Relaxed structures from a DFT study of these cases, among others:
- the reaction 1/2 N2(g) → N(surface) on initially bare Rh(100), after adsorbing 0.9 N per nm²
- the reaction N(g) → N(surface) on initially bare Rh(100), after adsorbing 0.9 N per nm²
- the reaction NH3(g) → N(surface) + 3/2 H2(g) on initially bare Rh(100), after adsorbing 0.9 N per nm²
- the removal of one surface atom as Rh(g) on initially bare Rh(100), after adsorbing 0.9 N per nm²
- the removal of one surface atom as Rh(g) on bare Rh(100)
- the reaction 1/2 N2(g) → N(surface) on initially bare Rh(100), after adsorbing 3.5 N per nm²
- the reaction N(g) → N(surface) on initially bare Rh(100), after adsorbing 3.5 N per nm²
- the reaction NH3(g) → N(surface) + 3/2 H2(g) on initially bare Rh(100), after adsorbing 3.5 N per nm²

They can include metastable forms and reference structures, such as a clean host or a free molecule. Learned potentials proposed many of the starting structures, and made any amorphous part.

The surface at one coverage (NRh80), relaxed in r2SCAN+rVV10 with the first 32 atoms held:
81
Lattice="10.7142 0 0 0 10.7142 0 0 0 27" pbc="T T F"
Rh 1.339 1.339 2
Rh 4.018 1.339 2
Rh 6.696 1.339 2
Rh 9.375 1.339 2
Rh 1.339 4.018 2
Rh 4.018 4.018 2
Rh 6.696 4.018 2
Rh 9.375 4.018 2
Rh 1.339 6.696 2
Rh 4.018 6.696 2
Rh 6.696 6.696 2
Rh 9.375 6.696 2
Rh 1.339 9.375 2
Rh 4.018 9.375 2
Rh 6.696 9.375 2
Rh 9.375 9.375 2
Rh 0 0 3.894
Rh 2.679 0 3.894
Rh 5.357 0 3.894
Rh 8.036 0 3.894
Rh 0 2.679 3.894
Rh 2.679 2.679 3.894
Rh 5.357 2.679 3.894
Rh 8.036 2.679 3.894
Rh 0 5.357 3.894
Rh 2.679 5.357 3.894
Rh 5.357 5.357 3.894
Rh 8.036 5.357 3.894
Rh 0 8.036 3.894
Rh 2.679 8.036 3.894
Rh 5.357 8.036 3.894
Rh 8.036 8.036 3.894
Rh 1.343 1.335 5.784
Rh 4.014 1.335 5.784
Rh 6.693 1.339 5.788
Rh 9.378 1.339 5.788
Rh 1.34 4.015 5.788
Rh 4.017 4.015 5.788
Rh 6.694 4.016 5.792
Rh 9.377 4.016 5.792
Rh 1.34 6.699 5.788
Rh 4.017 6.699 5.788
Rh 6.694 6.698 5.792
Rh 9.377 6.698 5.792
Rh 1.343 9.379 5.784
Rh 4.014 9.379 5.784
Rh 6.693 9.375 5.788
Rh 9.378 9.375 5.788
Rh 8.036 5.357 7.628
Rh 0.003 0 7.699
Rh 2.679 0 7.699
Rh 5.354 0 7.699
Rh 8.036 0 7.704
Rh 2.679 2.676 7.699
Rh 5.367 2.688 7.705
Rh 8.036 2.66 7.686
Rh 10.705 2.688 7.705
Rh 0.018 5.357 7.686
Rh 2.678 5.357 7.704
Rh 5.339 5.357 7.686
Rh 2.679 8.038 7.699
Rh 5.367 8.026 7.705
Rh 10.704 8.026 7.705
Rh 8.036 8.054 7.686
Rh 1.336 1.342 9.511
Rh 4.021 1.342 9.511
Rh 6.696 1.342 9.509
Rh 9.376 1.342 9.509
Rh 1.336 4.017 9.509
Rh 4.02 4.017 9.509
Rh 1.336 6.697 9.509
Rh 4.02 6.697 9.509
Rh 1.336 9.372 9.511
Rh 4.021 9.372 9.511
Rh 6.696 9.372 9.509
Rh 9.376 9.372 9.509
Rh 6.701 4.023 9.587
Rh 9.37 4.023 9.587
Rh 6.701 6.692 9.588
Rh 9.37 6.691 9.587
N 8.035 5.358 10.279

The surface at one coverage (N4Rh80), relaxed in r2SCAN+rVV10 with the first 32 atoms held:
84
Lattice="10.7142 0 0 0 10.7142 0 0 0 27" pbc="T T F"
Rh 1.339 1.339 2
Rh 4.018 1.339 2
Rh 6.696 1.339 2
Rh 9.375 1.339 2
Rh 1.339 4.018 2
Rh 4.018 4.018 2
Rh 6.696 4.018 2
Rh 9.375 4.018 2
Rh 1.339 6.696 2
Rh 4.018 6.696 2
Rh 6.696 6.696 2
Rh 9.375 6.696 2
Rh 1.339 9.375 2
Rh 4.018 9.375 2
Rh 6.696 9.375 2
Rh 9.375 9.375 2
Rh 0 0 3.894
Rh 2.679 0 3.894
Rh 5.357 0 3.894
Rh 8.036 0 3.894
Rh 0 2.679 3.894
Rh 2.679 2.679 3.894
Rh 5.357 2.679 3.894
Rh 8.036 2.679 3.894
Rh 0 5.357 3.894
Rh 2.679 5.357 3.894
Rh 5.357 5.357 3.894
Rh 8.036 5.357 3.894
Rh 0 8.036 3.894
Rh 2.679 8.036 3.894
Rh 5.357 8.036 3.894
Rh 8.036 8.036 3.894
Rh 1.339 1.331 5.793
Rh 4.018 1.331 5.793
Rh 6.7 1.337 5.793
Rh 9.371 1.337 5.793
Rh 1.338 4.02 5.796
Rh 4.019 4.02 5.796
Rh 6.701 4.017 5.795
Rh 9.37 4.017 5.795
Rh 1.336 6.704 5.788
Rh 4.021 6.704 5.788
Rh 6.698 6.698 5.797
Rh 9.373 6.698 5.797
Rh 1.342 9.377 5.779
Rh 4.015 9.377 5.779
Rh 6.691 9.374 5.781
Rh 9.38 9.374 5.781
Rh 5.369 2.688 7.638
Rh 10.702 2.688 7.638
Rh 2.679 8.038 7.626
Rh 2.679 0.034 7.696
Rh 8.036 0.023 7.722
Rh 2.679 2.671 7.673
Rh 8.036 2.663 7.669
Rh 2.679 5.318 7.701
Rh 8.036 5.336 7.659
Rh 0.035 5.391 7.686
Rh 5.322 5.391 7.686
Rh 5.384 8.029 7.693
Rh 10.687 8.029 7.693
Rh 8.036 8.07 7.692
Rh 0.017 10.676 7.693
Rh 5.34 10.676 7.693
Rh 6.695 9.385 9.505
Rh 9.376 9.385 9.505
Rh 1.344 1.325 9.589
Rh 4.013 1.325 9.589
Rh 6.681 1.365 9.576
Rh 9.39 1.365 9.576
Rh 1.315 4.006 9.576
Rh 4.042 4.006 9.576
Rh 1.343 6.693 9.585
Rh 4.014 6.693 9.585
Rh 6.692 6.69 9.584
Rh 9.379 6.69 9.584
Rh 1.347 9.367 9.581
Rh 4.01 9.367 9.581
Rh 6.708 4.026 9.684
Rh 9.364 4.026 9.684
N 0.036 2.652 10.293
N 5.321 2.652 10.293
N 8.036 5.422 10.309
N 2.679 8.022 10.269

The surface at one coverage (N8Rh80, net moment 5.1 μB), relaxed in r2SCAN+rVV10 with the first 32 atoms held:
88
Lattice="10.7142 0 0 0 10.7142 0 0 0 27" pbc="T T F"
Rh 1.339 1.339 2
Rh 4.018 1.339 2
Rh 6.696 1.339 2
Rh 9.375 1.339 2
Rh 1.339 4.018 2
Rh 4.018 4.018 2
Rh 6.696 4.018 2
Rh 9.375 4.018 2
Rh 1.339 6.696 2
Rh 4.018 6.696 2
Rh 6.696 6.696 2
Rh 9.375 6.696 2
Rh 1.339 9.375 2
Rh 4.018 9.375 2
Rh 6.696 9.375 2
Rh 9.375 9.375 2
Rh 0 0 3.894
Rh 2.679 0 3.894
Rh 5.357 0 3.894
Rh 8.036 0 3.894
Rh 0 2.679 3.894
Rh 2.679 2.679 3.894
Rh 5.357 2.679 3.894
Rh 8.036 2.679 3.894
Rh 0 5.357 3.894
Rh 2.679 5.357 3.894
Rh 5.357 5.357 3.894
Rh 8.036 5.357 3.894
Rh 0 8.036 3.894
Rh 2.679 8.036 3.894
Rh 5.357 8.036 3.894
Rh 8.036 8.036 3.894
Rh 1.339 1.339 5.784
Rh 4.018 1.339 5.784
Rh 6.696 1.339 5.784
Rh 9.375 1.339 5.784
Rh 1.339 4.018 5.784
Rh 4.018 4.018 5.784
Rh 6.696 4.018 5.784
Rh 9.375 4.018 5.784
Rh 1.339 6.696 5.784
Rh 4.018 6.696 5.784
Rh 6.696 6.696 5.784
Rh 9.375 6.696 5.784
Rh 1.339 9.375 5.784
Rh 4.018 9.375 5.784
Rh 6.696 9.375 5.784
Rh 9.375 9.375 5.784
Rh 0 0 7.642
Rh 5.357 0 7.642
Rh 2.679 2.679 7.642
Rh 8.036 2.679 7.642
Rh 0 5.357 7.642
Rh 5.357 5.357 7.642
Rh 2.679 8.036 7.642
Rh 8.036 8.036 7.642
Rh 2.679 0 7.668
Rh 8.036 0 7.668
Rh 0 2.679 7.668
Rh 5.357 2.679 7.668
Rh 2.679 5.357 7.668
Rh 8.036 5.357 7.668
Rh 0 8.036 7.668
Rh 5.357 8.036 7.668
Rh 1.339 1.34 9.653
Rh 4.018 1.34 9.653
Rh 6.696 1.339 9.653
Rh 9.375 1.34 9.653
Rh 1.339 4.018 9.654
Rh 4.018 4.018 9.653
Rh 6.696 4.018 9.653
Rh 9.375 4.018 9.653
Rh 1.339 6.697 9.653
Rh 4.018 6.697 9.653
Rh 6.696 6.697 9.653
Rh 9.375 6.697 9.653
Rh 1.339 9.375 9.653
Rh 4.018 9.375 9.653
Rh 6.696 9.375 9.654
Rh 9.375 9.375 9.653
N 2.679 0 10.319
N 8.036 0 10.32
N 0 2.679 10.321
N 5.357 2.679 10.321
N 2.679 5.357 10.32
N 8.036 5.357 10.319
N 0 8.036 10.321
N 5.357 8.036 10.321

The surface at one coverage (N12Rh80, net moment 4.9 μB), relaxed in r2SCAN+rVV10 with the first 32 atoms held:
92
Lattice="10.7142 0 0 0 10.7142 0 0 0 27" pbc="T T F"
Rh 1.339 1.339 2
Rh 4.018 1.339 2
Rh 6.696 1.339 2
Rh 9.375 1.339 2
Rh 1.339 4.018 2
Rh 4.018 4.018 2
Rh 6.696 4.018 2
Rh 9.375 4.018 2
Rh 1.339 6.696 2
Rh 4.018 6.696 2
Rh 6.696 6.696 2
Rh 9.375 6.696 2
Rh 1.339 9.375 2
Rh 4.018 9.375 2
Rh 6.696 9.375 2
Rh 9.375 9.375 2
Rh 0 0 3.894
Rh 2.679 0 3.894
Rh 5.357 0 3.894
Rh 8.036 0 3.894
Rh 0 2.679 3.894
Rh 2.679 2.679 3.894
Rh 5.357 2.679 3.894
Rh 8.036 2.679 3.894
Rh 0 5.357 3.894
Rh 2.679 5.357 3.894
Rh 5.357 5.357 3.894
Rh 8.036 5.357 3.894
Rh 0 8.036 3.894
Rh 2.679 8.036 3.894
Rh 5.357 8.036 3.894
Rh 8.036 8.036 3.894
Rh 9.369 4.015 5.723
Rh 6.702 6.699 5.723
Rh 1.345 1.344 5.782
Rh 4.004 1.334 5.796
Rh 6.702 1.329 5.782
Rh 9.381 1.31 5.767
Rh 1.351 4.032 5.784
Rh 4.013 4.029 5.79
Rh 6.679 4.016 5.753
Rh 1.345 6.685 5.79
Rh 4.006 6.682 5.784
Rh 9.392 6.698 5.753
Rh 1.353 9.38 5.796
Rh 4.013 9.37 5.782
Rh 6.691 9.404 5.767
Rh 9.369 9.385 5.782
Rh 10.7 0.03 7.611
Rh 2.651 2.674 7.617
Rh 8.047 2.675 7.637
Rh 2.706 8.041 7.617
Rh 8.024 8.04 7.637
Rh 5.372 10.684 7.611
Rh 5.375 2.697 7.662
Rh 0 5.334 7.701
Rh 2.679 5.357 7.74
Rh 5.357 5.38 7.701
Rh 10.696 8.017 7.662
Rh 2.679 0 7.752
Rh 8.036 0 7.759
Rh 0.035 2.64 7.767
Rh 5.322 8.074 7.767
Rh 8.036 5.357 7.884
N 9.374 3.935 8.359
N 6.698 6.779 8.359
N 5.434 2.74 9.596
N 10.637 7.975 9.595
Rh 4.282 1.111 9.728
Rh 1.076 9.603 9.728
Rh 7.043 1.575 9.808
Rh 3.75 3.834 9.753
Rh 1.607 6.88 9.754
Rh 9.029 9.139 9.808
Rh 1.662 1.616 9.9
Rh 3.696 9.098 9.899
Rh 9.728 0.997 9.981
Rh 1.056 4.272 10.021
Rh 4.301 6.443 10.02
Rh 6.343 9.717 9.981
Rh 6.458 4.369 10.072
Rh 9.612 6.346 10.072
Rh 9.131 3.658 10.273
Rh 6.94 7.057 10.273
N 0.614 0.36 10.791
N 2.343 3.158 10.783
N 3.014 7.557 10.782
N 4.744 10.355 10.792
N 8.459 1.965 10.946
N 7.613 8.75 10.947
N 10.316 4.931 11.053
N 5.755 5.784 11.053

The surface at one coverage (N12Rh80, net moment 5 μB), relaxed in r2SCAN+rVV10 with the first 32 atoms held:
92
Lattice="10.7142 0 0 0 10.7142 0 0 0 27" pbc="T T F"
Rh 1.339 1.339 2
Rh 4.018 1.339 2
Rh 6.696 1.339 2
Rh 9.375 1.339 2
Rh 1.339 4.018 2
Rh 4.018 4.018 2
Rh 6.696 4.018 2
Rh 9.375 4.018 2
Rh 1.339 6.696 2
Rh 4.018 6.696 2
Rh 6.696 6.696 2
Rh 9.375 6.696 2
Rh 1.339 9.375 2
Rh 4.018 9.375 2
Rh 6.696 9.375 2
Rh 9.375 9.375 2
Rh 0 0 3.894
Rh 2.679 0 3.894
Rh 5.357 0 3.894
Rh 8.036 0 3.894
Rh 0 2.679 3.894
Rh 2.679 2.679 3.894
Rh 5.357 2.679 3.894
Rh 8.036 2.679 3.894
Rh 0 5.357 3.894
Rh 2.679 5.357 3.894
Rh 5.357 5.357 3.894
Rh 8.036 5.357 3.894
Rh 0 8.036 3.894
Rh 2.679 8.036 3.894
Rh 5.357 8.036 3.894
Rh 8.036 8.036 3.894
Rh 9.369 4.015 5.723
Rh 6.702 6.699 5.723
Rh 1.345 1.344 5.782
Rh 4.004 1.335 5.796
Rh 6.702 1.329 5.783
Rh 9.38 1.31 5.767
Rh 1.352 4.032 5.784
Rh 4.013 4.029 5.79
Rh 6.679 4.016 5.753
Rh 1.345 6.685 5.79
Rh 4.005 6.683 5.784
Rh 9.392 6.698 5.753
Rh 1.353 9.38 5.796
Rh 4.013 9.37 5.782
Rh 6.691 9.405 5.767
Rh 9.369 9.385 5.782
Rh 10.7 0.03 7.611
Rh 2.652 2.674 7.617
Rh 8.048 2.675 7.637
Rh 2.706 8.041 7.617
Rh 8.024 8.04 7.637
Rh 5.372 10.684 7.611
Rh 5.375 2.697 7.662
Rh 0 5.334 7.701
Rh 2.679 5.357 7.74
Rh 5.357 5.38 7.701
Rh 10.697 8.017 7.662
Rh 2.679 0 7.752
Rh 8.036 0 7.76
Rh 0.035 2.64 7.766
Rh 5.322 8.074 7.766
Rh 8.036 5.357 7.885
N 9.374 3.936 8.359
N 6.697 6.779 8.359
N 5.433 2.741 9.596
N 10.638 7.974 9.596
Rh 4.28 1.112 9.728
Rh 1.077 9.602 9.728
Rh 7.042 1.576 9.808
Rh 3.75 3.836 9.754
Rh 1.607 6.879 9.754
Rh 9.03 9.139 9.807
Rh 1.66 1.616 9.9
Rh 3.698 9.098 9.9
Rh 9.728 0.997 9.981
Rh 1.055 4.27 10.021
Rh 4.302 6.444 10.02
Rh 6.344 9.718 9.981
Rh 6.458 4.37 10.072
Rh 9.613 6.345 10.072
Rh 9.13 3.656 10.273
Rh 6.941 7.058 10.273
N 0.612 0.358 10.79
N 2.344 3.157 10.782
N 3.014 7.558 10.782
N 4.746 10.356 10.791
N 8.458 1.963 10.947
N 7.613 8.751 10.947
N 10.316 4.929 11.053
N 5.755 5.785 11.053

The surface at one coverage (N16Rh80, net moment 6.6 μB), relaxed in r2SCAN+rVV10 with the first 32 atoms held:
96
Lattice="10.7142 0 0 0 10.7142 0 0 0 27" pbc="T T F"
Rh 1.339 1.339 2
Rh 4.018 1.339 2
Rh 6.696 1.339 2
Rh 9.375 1.339 2
Rh 1.339 4.018 2
Rh 4.018 4.018 2
Rh 6.696 4.018 2
Rh 9.375 4.018 2
Rh 1.339 6.696 2
Rh 4.018 6.696 2
Rh 6.696 6.696 2
Rh 9.375 6.696 2
Rh 1.339 9.375 2
Rh 4.018 9.375 2
Rh 6.696 9.375 2
Rh 9.375 9.375 2
Rh 0 0 3.894
Rh 2.679 0 3.894
Rh 5.357 0 3.894
Rh 8.036 0 3.894
Rh 0 2.679 3.894
Rh 2.679 2.679 3.894
Rh 5.357 2.679 3.894
Rh 8.036 2.679 3.894
Rh 0 5.357 3.894
Rh 2.679 5.357 3.894
Rh 5.357 5.357 3.894
Rh 8.036 5.357 3.894
Rh 0 8.036 3.894
Rh 2.679 8.036 3.894
Rh 5.357 8.036 3.894
Rh 8.036 8.036 3.894
Rh 6.698 1.333 5.732
Rh 9.369 4.02 5.732
Rh 1.341 6.69 5.732
Rh 4.012 9.377 5.732
Rh 1.34 1.347 5.781
Rh 9.396 1.335 5.773
Rh 4.013 1.361 5.772
Rh 1.346 3.995 5.752
Rh 4.025 4.019 5.781
Rh 6.673 4.024 5.752
Rh 4.039 6.692 5.773
Rh 6.697 6.704 5.781
Rh 9.37 6.718 5.772
Rh 1.316 9.382 5.752
Rh 6.703 9.352 5.752
Rh 9.382 9.376 5.781
Rh 0.003 0.014 7.671
Rh 2.693 2.682 7.671
Rh 5.363 2.657 7.724
Rh 10.692 2.684 7.725
Rh 8.028 5.344 7.673
Rh 2.665 5.35 7.673
Rh 5.361 5.372 7.671
Rh 0.006 8.014 7.724
Rh 5.335 8.041 7.725
Rh 8.05 8.039 7.671
Rh 2.671 10.701 7.673
Rh 8.022 10.707 7.673
Rh 8.029 2.666 7.86
Rh 10.701 5.35 7.86
Rh 2.672 8.023 7.86
Rh 5.344 10.707 7.86
N 6.73 1.295 8.412
N 9.331 4.051 8.413
N 1.373 6.652 8.412
N 3.974 9.409 8.413
N 0.188 0.09 9.584
N 2.768 2.867 9.585
N 5.545 5.447 9.584
N 8.125 8.224 9.585
Rh 1.805 1.119 10.009
Rh 1.119 3.833 10.017
Rh 6.511 3.798 10.017
Rh 3.798 4.484 10.008
Rh 7.162 6.476 10.009
Rh 1.154 9.155 10.017
Rh 6.477 9.19 10.017
Rh 9.155 9.841 10.009
Rh 7.091 1.165 10.357
Rh 9.85 1.732 10.427
Rh 4.41 1.815 10.427
Rh 9.2 4.413 10.357
Rh 1.734 6.522 10.357
Rh 4.492 7.089 10.427
Rh 9.767 7.172 10.427
Rh 3.843 9.77 10.357
N 8.623 0.495 11.204
N 3.174 0.588 11.204
N 6.013 2.464 11.213
N 10.5 3.335 11.213
N 3.266 5.852 11.204
N 8.531 5.945 11.204
N 0.656 7.821 11.213
N 5.143 8.692 11.213
